Computed values

crystal  space group  theory  result
Ag2In2Se3S  C2  r²SCAN + SOC  SO split-off energy 0.15 eV; spin splitting ΔE_VB 6 meV; α (VB spin splitting) 0.19 eV Å; conduction band spin-splitting energy 0.00 meV; spin-splitting coefficient α_CB 0.09 eV Å
ZnSiAsP  Cc  r²SCAN + SOC  SO split-off energy 0.17 eV; spin splitting ΔE_VB 0.00 meV; α (VB spin splitting) 0.20 eV Å; conduction band spin-splitting energy 0.00 meV